Simulation summary

Q: What does r2SCAN give for Y3SiSe2 [Immm] (elements: Se and Si)?
A: The ΔE for the lowest-energy Se↔Si site swap is 0.30 eV.